Calculated properties

| Compound | Space group | System | Theory | Remark | Surface energy [J/m2] |
|---|---|---|---|---|---|
| Hf6Sb2As | P-62m | (10-10) surface, 19.4 Å film | r2SCAN+SOC | doubtful: it includes the strain energy of another functional's geometry | 1.37 |
| LaSnSbO6 | P312 | (11-20) surface, 8.0 Å film | MACE-MPA-0 (machine-learned potential) | - | 1.20 |
| EuFe₂Si₂(101) | I4/mmm | slab thickness = 3.6 Å | PET-OMat-S (machine-learned potential) | - | 1.66 |
| LaPPt₂Sn(110) | P4/nmm | slab thickness = 4.5 Å | HISS | doubtful: it includes the strain energy of another functional's geometry | 0.98 |
| BaCu2Ga5 | Immm | (010) surface, 14.2 Å film | GGA-PBEsol | - | 1.00 |
| AgLa₂OP₂(110) | C2/m | slab thickness = 4.0 Å | HISS+SOC | doubtful: it includes the strain energy of another functional's geometry | 0.80 |
| CoS2Cl2 | C2/m | (001) surface, 20.9 Å film | LDA+U | doubtful: it includes the strain energy of another functional's geometry | 0.56 |
| Au₄Bi₃Sn₂(100) | C2/m | slab thickness = 11.8 Å | MS-B86bl | doubtful: it includes the strain energy of another functional's geometry | 0.35 |
| HKSn(100) | Ama2 | slab thickness = 7.0 Å | HSE | - | 0.27 |
| As₂Ni₃Sb₂(010) | P2₁/c | slab thickness = 15.9 Å | r²SCAN | - | 0.81 |
| HfNiRuSi₂(100) | I-4m2 | slab thickness = 5.7 Å | LDA | doubtful: it includes the strain energy of another functional's geometry | 2.63 |
| Nb₂Ru₅Ti₃(110) | P4/mmm | slab thickness = 8.7 Å | r²SCAN | - | 2.45 |